{"formula": "TiCu3Al", "sg": "P21/m, No. 11", "xc": "r²SCAN", "G [GPa]": 44, "Young modulus [GPa]": 119}
{"formula": "UMoC2 (112) surface", "sg": "Pnma, No. 62", "xc": "GGA-PBEsol", "electron work function [eV]": 4.03}
{"formula": "LiCu2Si", "sg": "Fm-3m, No. 225", "case": "compare: mixture", "xc": "PBEsol against the same mixture relaxed again", "formation energy with respect to competing phases (PBEsol) [meV/atom]": -6}
{"formula": "La24MnTi7O48", "sg": "Cm, No. 8", "xc": "HSE06", "cell volume per atom [Å³/atom]": 16.0}